Compound	Space group	Functional	Result
Cu2TiTe3	C2/m	GGA-PBEsol	shear modulus μ 30 GPa; Young modulus 75 GPa
tantalum nickel carbide Ta4Ni2C	Fd-3m	r²SCAN	D_calc 14.47 g/cm^3; energy above the convex hull of competing phases -4 meV atom⁻¹; E_coh 7.43 eV/atom; D(E_F) 0.88 per eV per atom
barium uranium arsenide Ba2UAs3	C2/m	r²SCAN	bulk elastic modulus 51 GPa
stannite CuZn2GaSe4	I-42m	an independent-particle absorption spectrum (r2SCAN, shifted to HSE06's gap)	Δn(ω→0) in the IPA 0.026; spread in the absorption edge across light polarizations 0.07 eV; index of refraction n(λ → ∞) at the independent-particle level 2.62; ε_∞ (IPA) 6.86; calculated absorption onset offset E_onset − E_g 0.08 eV